First-principles data

Formula & Space group & Case & Theory & Result & experiment \\
\hline
Ti₃VS₆ & R3̄ & - & r²SCAN & theoretical density 3.61 g/cm^3; energy relative to competing phases -4 meV per atom; crystal binding energy relative to isolated atoms 5.21 eV/atom; total density of states (TDOS) at EF 0.44 per eV per atom & - \\
LaPt₈As₂ & C2/m & - & r²SCAN & enthalpy of formation -0.58 eV/atom & - \\
Na6MgBr8 & Fm-3m & - & HSE & computed bandgap 5.48 eV & - \\
silver aluminum telluride & I4̄2d & - & r²SCAN+rVV10 & r2SCAN phonon thermal conductivity in the a direction at 300 K from Boltzmann transport theory 1.58 W/m-K; BTE-calculated b-direction phonon thermal conductivity κph at 300 K in r2SCAN 1.58 W/m-K; κph ∥ c (300 K, BTE, r2SCAN) 1.43 W/m-K; phonon mean free path at which the normalized cumulative κL reaches 0.5 (BTE with r2SCAN, T = 300 K) 48.0 nm; isotope-pure κph at T = 300 K, averaged over directions (BTE, r2SCAN) 1.53 W/m-K; 4-phonon to total scattering rate ratio for heat-carrying modes (phonon BTE, r2SCAN, 300 K) 26.0 % & - \\
Bi₂S₆O₂₁ & P1̄ & - & r²SCANh & computed bandgap 5.86 eV & - \\
CdZn₂Te₃ (010) & Cc & - & r²SCAN+rVV10 & specific surface energy 0.41 J m⁻² & - \\
RbHg₂In₄ & I4/mmm & - & r²SCAN+rVV10, with independent particles & extinction coefficient κ of the film at a wavelength of 193 nm 1.34; film n at 193 nm 0.39; thickness needed to block 193 nm light to OD 3 90 nm & - \\
cubic calcium titanate & - & - & HSE & computed minimum direct band gap 3.91 eV & CaTiO3 (orthorhombic perovskite, Pnma): smallest direct gap 3.5 eV (Gamma-Gamma, approximate) \\
Co4Al3Ge & Pmmm & - & r²SCAN, from the optical spectrum & free-carrier plasma energy 4.35 eV & - \\
La₂Cu₂Al (001) & Immm & - & r²SCAN & work function 2.05 eV & - \\
PdMoO₄ & P1̄ & - & r²SCAN+U & modulus of elasticity in shear 44 GPa; modulus of elasticity 116 GPa & - \\
MgTiIn₂ & P4/mmm & - & r²SCAN+rVV10 & cell volume per atom 20.5 Å³ per atom & - \\
Cd₄ZnO₅ & Cmc2₁ & temperature: 300 & r²SCAN & κph ∥ c (300 K, BTE, r2SCAN) 7.08 W/m-K & - \\
BaNb₆O₁₆ & Amm2 & - & r²SCANh & computed minimum direct band gap 3.65 eV; computed band gap including spin-orbit coupling 2.92 eV; theoretical density 5.25 g/cm^3; energy relative to competing phases 23 meV per atom & - \\
GeSiTe3 & P-31m & - & vdW-DF-cx & theoretical density 5.72 g/cm^3; energy relative to competing phases -8 meV per atom; total density of states (TDOS) at EF 0.46 per eV per atom & - \\
Y₄ZrN₅ & I4/m & - & r²SCAN & 300 K resistivity of 8-nm-wide square nanowires from r2SCAN, corrected for spin-orbit interaction where applicable 42.8 micro-ohm cm; electron Drude lifetime τD at T = 300 K from r2SCAN, with spin–orbit correction if any 13.0 fs; r2SCAN Ziman electron-phonon resistivity at 77 K, SOC-corrected where applicable 1.58 micro-ohm cm; unscreened plasma frequency (r2SCAN, spin-orbit corrected where applicable) 4.04 eV; d ln ρe-ph/dT at T = 300 K (r2SCAN, SOC-corrected where applicable) 0.461 % per K; resistivity along the most resistive direction divided by that along the least resistive (r²SCAN, any spin-orbit correction included) 1.06 & - \\
Cu₂InGaO₄ & P3̄m1 & - & HSE & computed minimum direct band gap 3.01 eV; computed band gap including spin-orbit coupling 1.85 eV & - \\
SnV₃O₈ & P1 & - & Boltzmann equation in the hybrid HSE06 & relative coherence contribution to the lattice thermal conductivity at 300 K (HSE06) 4.08 %; mean relative phonon linewidth at 300 K (HSE06) 1.4 % & - \\
FeBi₂ & I4/mcm & - & r²SCAN & enthalpy of formation 0.36 eV/atom & - \\
OsSbSe & P21/c & - & r²SCAN+rVV10 & enthalpy of formation -0.25 eV/atom & - \\
SrCd & Pm-3m & (210) surface & r²SCAN & specific surface energy 0.67 J m⁻² & - \\
wurtz-stannite Cu₂MgSiS₄ & - & - & r²SCANh & computed minimum direct band gap 2.97 eV; theoretical density 3.42 g/cm^3; energy relative to competing phases -18 meV per atom & band gap 3.2 eV (orthorhombic), density 3.392 g/cm³ (orthorhombic, from X-ray cell) \\
RbInO & C2/m & - & r²SCAN & ion-clamped dielectric constant 4.95; lowest zone-center optical phonon frequency 56 cm⁻¹; highest Γ-point phonon frequency including LO–TO splitting 474 cm⁻¹; wavenumber of the lowest infrared-active vibration 72 cm⁻¹; static birefringence 0.738 & - \\
Mg₂TeO₅ & Cmcm & - & HSE & computed bandgap 4.31 eV & - \\
Fe₃Co₇ & C2/m & - & Meep, on r²SCAN & extinction ratio of the wire grid at 365 nm 35.1 dB; wire-grid polarizer transmittance at 365 nm 67 % & - \\
beta-indium monoselenide & P6₃/mmc & - & derived from AMSET without the carriers' screening of phonons (r²SCAN's bands fitted to HSE06's, with spin-orbit coupling), and from the phonons' Boltzmann equation (r²SCAN+rVV10) & maximum n-type thermoelectric figure of merit at 600 K (κL scaled from 300 K) 0.082 & - \\
BaPo & Fm-3m & - & derived from AMSET without the carriers' screening of phonons (r²SCAN's bands fitted to HSE06's, with spin-orbit coupling), and from the phonons' Boltzmann equation (r²SCAN+rVV10) & zT_max (n-type, 300 K, calculated κ_lat) 0.0292 & - \\
BiSb₃Te₆ & R3m & - & strained cells' levels (r²SCAN, without spin-orbit coupling) & deformation potential constant for holes 5.6 eV & - \\
Ti(SeO₃)₂ & P2₁/c & - & HSE & computed minimum direct band gap 4.03 eV & - \\
MnPt₅ (131) & Cmmm & - & r²SCAN & work function 5.34 eV & - \\
Zr₂Al₃ (001) & Fdd2 & - & r²SCAN & specific surface energy 2.06 J m⁻² & - \\
Er₆Ga₂Al & Immm & - & r²SCAN+rVV10, from the optical spectrum & free-carrier plasma energy 1.43 eV & - \\